{"formula": "TlTaF6", "sg": "R-3", "xc": "an optimally tuned hybrid (PBE-based)", "optimally tuned short-range exact-exchange fraction [%]": 59.1, "spread of the Wannier function used for tuning [Å²]": 5.57}